First-principles data

With r²SCAN, we obtain for rhombohedral BiCaO₃ (R3, #146) (at 300 K) a lattice thermal conductivity κL in the a direction of 3.7 W/(m K), a LTC along the b-axis of 3.7 W/(m K) and a c-axis phonon thermal conductivity kph of 3.4 W/(m K).
With r2SCAN+U, we obtain for VSiF6 (R-3) (at 600 K) a lattice thermal conductivity κL in the a direction of 3.6 W/(m K), a LTC along the b-axis of 3.6 W/(m K) and a c-axis phonon thermal conductivity kph of 4.6 W/(m K).
With r2SCAN+rVV10, we obtain for rhombohedral SnZnSbAs (R3m, #160) (at 300 K) a lattice thermal conductivity κL in the a direction of 13 W/(m K), a LTC along the b-axis of 13 W/(m K) and a c-axis phonon thermal conductivity kph of 6.4 W/(m K).
Calculations on orthorhombic Y₂S₃ (Pnma, #62) (at 300 K) with r²SCAN yield a lattice thermal conductivity κL in the a direction of 3.0 W/(m K), a LTC along the b-axis of 4.8 W/(m K) and a c-axis phonon thermal conductivity kph of 3.2 W/(m K).
With r²SCAN, we obtain for monoclinic ZrRhCa₂O₆ (P2₁/c, #14) (at 300 K) a lattice thermal conductivity κL in the a direction of 5.9 W/(m K), a LTC along the b-axis of 6.0 W/(m K) and a c-axis phonon thermal conductivity kph of 6.2 W/(m K).
Calculations on BeSe (P42/mnm) (at 600 K) with r²SCAN yield a phonon thermal conductivity (κph) of 18 W/(m K), a κ_lat without phonon-isotope scattering of 20 W/(m K), a lattice thermal conductivity including grain-boundary scattering (100 nm grains) of 11 W/(m K), a lattice contribution to the thermal diffusivity of 8.3 mm²/s, a ρc_v of 2.17 MJ/(m³ K) and a heat-capacity-weighted phonon–phonon linewidth in per cent of frequency of 1.3.
With r²SCAN, we obtain for tetragonal SnZrO₄ (I4̄m2, #119) (at 300 K) a lattice thermal conductivity κL in the a direction of 23 W/(m K), a LTC along the b-axis of 23 W/(m K) and a c-axis phonon thermal conductivity kph of 12 W/(m K).
Calculations on monoclinic Ru₂MgSr₆O₁₂ (C2/m, #12) (at 300 K) with r²SCAN yield a phonon thermal conductivity (κph) of 3.4 W/(m K), a κ_lat without phonon-isotope scattering of 3.4 W/(m K), a lattice thermal conductivity including grain-boundary scattering (100 nm grains) of 2.5 W/(m K), a lattice contribution to the thermal diffusivity of 1.4 mm²/s, a ρc_v of 2.46 MJ/(m³ K) and a heat-capacity-weighted phonon–phonon linewidth in per cent of frequency of 3.0.